Computed values

CuAu-ordered GaAlAs₂ (space group P4̄m2), substitutional C on the Ga site, an ordered alloy / DD-RSH-CAM (remark: this method missed its lab check) / donor level (+1/0) above Ev 1.27 eV / donor level (+1/0) below Ec 0.76 eV / acceptor level (0/-1) above Ev 1.67 eV / acceptor level (0/-1) below Ec 0.37 eV